DFT results

Mo–N bond cleavage in MoO$_{2}$(OH)-NHMoO$_{2}$OH (a cluster model of an oxidized molybdenum nitride surface) by H$_{3}$PO$_{4}$ in aqueous solution (3 further explicit waters, etchant at 1 mol/L, an alternative to the lowest path found, a path on which the metal first binds the new group) was studied in PBE0-D3(BJ)/SMD//B3LYP-D4 (remark: this method missed its lab check; rough, as a constrained structure stands in for a saddle; the metal has fewer neighbors than in many solids, so may react far more easily than its film; the metal may hold too few waters; ωB97M-V's barriers on metals are below measured ones; forms with a further bridge, which can be much lower, were left out), where its Gibbs energy barrier at 25 °C (largest rise from the reactants or any minimum reached first) equals 15.6 kJ/mol.
Within PBE0-D3(BJ)/SMD//B3LYP-D4, the aqueous cleavage of the Si-O bond of Si(OSiH3)F2-OSiH3 (a cluster model of SiO2) by H3PO4 (2 further explicit waters, etchant at 1 mol/L, associative path) (remark: this method missed its lab check) is found to have a Gibbs energy of the reactant complex relative to the separated reactants (25 °C) of 29.7 kJ/mol, a Gibbs energy of the first intermediate relative to the separated reactants (adduct, 25 °C) of 28.7 kJ/mol, a Gibbs energy of the second intermediate relative to the separated reactants (adduct, 25 °C) of 52.1 kJ/mol, a Gibbs energy of the third transition state relative to the separated reactants (Si-O breaks, 25 °C) of 63.3 kJ/mol and a Gibbs energy of the product complex relative to the separated reactants (25 °C) of 26.0 kJ/mol.